Calculated properties

| compound | symmetry | system | theory | remark | result |
|---|---|---|---|---|---|
| NH$_2$/NH-terminated amorphous Si$_3$N$_4$ (4.3 NH$_2$/nm², 4.3 NH/nm²) | - | methanethiol adsorbed, 1.16 nm² supercell | transition-state theory on HSE06-D3(BJ)//r²SCAN+rVV10 | not checked against measurements; one patch of a glass that a learned potential made; the slab has a lower form | activation energy for molecular desorption from the Arrhenius equation at 250 °C 0.60 eV; log10 k$_{des}$ (k$_{des}$ in s⁻¹) for desorption of the intact molecule at 150 °C 8.8; log10 k$_{des}$ (k$_{des}$ in s⁻¹) for desorption of the intact molecule at 250 °C 10.2; log10 k$_{des}$ (k$_{des}$ in s⁻¹) for desorption of the intact molecule at 350 °C 11.1; log10 k$_{des}$ (k$_{des}$ in s⁻¹) for desorption of the intact molecule at 450 °C 11.7 |
| wurtzite ZnO | P63mc | N on O's site next to Si on Zn's site, charge +1, atom: N with 1 Si at 1.69 Å and 3 Zn at 1.99 Å, part of the defect | DFT-r2SCAN | - | ground-state Bader charge of N -1.86 e |
| beta-Ga$_2$O$_3$ | No. 12 | fluorine-nitrogen pair ($\mathrm{F_{O}}$–$\mathrm{N_{O}}$), charge +1, spin 1/2, on the O site with 3 Ga at a mean 1.91 Å and the O site with 3 Ga at a mean 1.87 Å, about C1 symmetry, nucleus: Ga with 4 O at 1.83 to 1.89 Å, 3.41 Å from the atom with the most spin | r²SCAN on HSE06 geometries | the isotropic part lacks core polarization; in a test radical the isotropic part was over 25% off the all-electron value | A$_{iso}$(⁶⁹Ga) -8.16 MHz; Ga-69 dipolar hyperfine constant A$_{dip}$ (A∥ = A$_{iso}$ + 2A_dip) 0.43 MHz |
| gas-phase reaction Ag(NEtMe) → Ag(NHMe) + C2H4 | - | - | r²SCAN-D4//PBE0-D3(BJ) | not checked against measurements | enthalpy change of the reaction at 298 K 92.8 kJ/mol |